Simulation summary

1. Ti₁₃Mo₁₃Si₂C₂₄ in R3, rhombohedral, close pair: HSE06 hybrid DFT (remark: doubtful: the cells may differ in a second way, such as a distortion that only some of them made, so their differences needn't come from the stated change) DOS within ~0.4 eV of E_F 0.072 states/eV per atom
2. Zn₂SeTe in I4̄2d, tetragonal: DFT (PBEsol) volume 25.1 Å3/atom